SnSi₇ [P4̄3m, cubic] was studied in GFN1-xTB (tight binding), where its energy of mixing from Sn and Si in the Fd-3m structure equals 32.49 meV/atom.